Simulation summary

cubic MgZrNi2 (No. 225) was studied in BEEF-vdW, where its ΔHf equals -0.36 eV/atom.
Within DFT (LDA), rhombohedral Y2Ni2Se (No. 166) (remark: doubtful: it includes the strain energy of another functional's geometry) is found to have a ΔHf of -1.01 eV/atom.
Within DFT-PBEsol, SrPb2Te3 (Immm) is found to have a ΔHf of -0.81 eV/atom.
Within hybrid DFT (HSE06), rhombohedral KIrF6 (No. 166) is found to have a ΔHf of -2.02 eV/atom.
Within DFT-PBEsol, orthorhombic AgHg2AlS4 (No. 40) is found to have a ΔHf of -0.41 eV/atom.
Within DFT (r2SCAN), Ag3InSn2 (Cmcm) is found to have a ΔHf of 0.06 eV/atom.
V6CrOs4Ru (Imm2) was studied in hybrid DFT (HSE06), where its ΔHf equals -0.32 eV/atom.
Within DFT-PBEsol, monoclinic Al4Te3SSe2 (No. 8) is found to have a ΔHf of -0.58 eV/atom.
Within DFT (r2SCAN), monoclinic V6Pd3NiAg2 (No. 12) is found to have a ΔHf of 0.05 eV/atom.
Within rev-vdW-DF2, LaY3Si4 (Cm) (remark: doubtful: it includes the strain energy of another functional's geometry) is found to have a ΔHf of -0.80 eV/atom.
Within MACE-MPA-0 (machine-learned potential), AgInTe2 (Pna21) is found to have a ΔHf of -0.32 eV/atom. In experiments on AgInTe2 (I-42d), the formation enthalpy is -123 kJ/mol.
Within hybrid DFT (HSE06), trigonal Ca2H3Br (No. 164) is found to have a ΔHf of -1.02 eV/atom.
Within PET-OMat-S (machine-learned potential), tetragonal V4W5 (No. 139) is found to have a ΔHf of -0.07 eV/atom.
Within vdW-DF-cx, hexagonal WNi3 (No. 194) (remark: doubtful: it includes the strain energy of another functional's geometry) is found to have a ΔHf of -0.08 eV/atom.
Within DFT (r2SCAN), Ag2SbTe2Se (Cmc21) is found to have a ΔHf of -0.06 eV/atom.
Sn4P5N3 (R3) was studied in WC (remark: doubtful: it includes the strain energy of another functional's geometry), where its ΔHf equals 0.08 eV/atom.
An isolated sheet of monoclinic InSbS3 (No. 12) (thickness 1 layer) was studied in rVV10, where its ΔHf equals -0.41 eV/atom.
triclinic BaI4 (No. 2) was studied in hybrid DFT (HSE06), where its ΔHf equals -1.31 eV/atom.
orthorhombic AcBr2I (No. 63) was studied in MACE-MPA-0 (machine-learned potential), where its ΔHf equals -2.09 eV/atom.
tetragonal HfNbTi3C5 (No. 107) was studied in hybrid DFT (HSE06) (remark: doubtful: it includes the strain energy of another functional's geometry), where its ΔHf equals -0.95 eV/atom.
Within DFT (r2SCAN), monoclinic Zr4Si5Ge3 (No. 8) is found to have a ΔHf of -0.64 eV/atom.
Ti3NbSi2 (Fmm2) was studied in DFT (r2SCAN), where its ΔHf equals -0.72 eV/atom.
rhombohedral La2CoRhO6 (No. 148) was studied in r²SCAN+rVV10 (remark: doubtful: it includes the strain energy of another functional's geometry), where its ΔHf equals -2.51 eV/atom.
cubic Ba2SrMnS6 (No. 225) was studied in OFR2 (remark: doubtful: it includes the strain energy of another functional's geometry), where its ΔHf equals -1.40 eV/atom.
tetragonal ScMnPt2 (No. 139) was studied in DFT (r2SCAN), where its ΔHf equals -1.03 eV/atom.
monoclinic Sr2Ag2Ge (No. 15) was studied in PET-OMat-S (machine-learned potential), where its ΔHf equals -0.36 eV/atom.
Within TPSS, monoclinic Mo3TeSSe4 (No. 8) (remark: doubtful: it includes the strain energy of another functional's geometry) is found to have a ΔHf of -0.63 eV/atom.
cubic Nb2WMo (No. 225) was studied in SevenNet-0 (machine-learned potential), where its ΔHf equals -0.19 eV/atom.
trigonal NaCuTiF6 (No. 149) was studied in hybrid DFT (HSE06), where its ΔHf equals -2.92 eV/atom.
triclinic TlHgInBr3Cl3 (No. 1) was studied in LAK (remark: doubtful: it includes the strain energy of another functional's geometry), where its ΔHf equals -1.13 eV/atom.
monoclinic Mg2Hg4S2Te3Se (No. 8) was studied in DFT-PBEsol, where its ΔHf equals -0.48 eV/atom.
Within MACE-MPA-0 (machine-learned potential), monoclinic Sc4Mn4Si3Ge (No. 6) is found to have a ΔHf of -0.63 eV/atom.